DFT results

With r2SCAN, we obtain for an O atom (bonded to 3 In and 1 Zn; 3.04 Å from the defect) at interstitial H (charge -1; as H on metal; nearest metals In at 1.9 Å, In at 2.0 Å, Ga at 2.6 Å, Ga at 3.1 Å and In at 3.1 Å) in amorphous indium gallium zinc oxide with an atomic ratio of In:Ga:Zn = 2:2:1 (remark: such values missed their lab check; a learned potential made the glass; usually not the lowest form at this charge) a ¹⁷O QCC (C_Q) of 2.06 MHz and a quadrupolar asymmetry parameter η_Q of 0.54.